First-principles data

- cubic yttrium oxide (space group Ia-3, #206), pair made of the O vacancy and Ge at the Y position, q = -2, S = 1/2, 6-fold coordinated Y site with a mean O–Y distance of 2.28 Å, approximate C1 symmetry: r²SCAN on HSE06 geometries combined contribution of all germanium atoms to the net spin magnetisation 0.62 electrons, combined contribution of all oxygen atoms to the net spin magnetisation 0.24 electrons, combined contribution of all yttrium atoms to the net spin magnetisation 0.14 electrons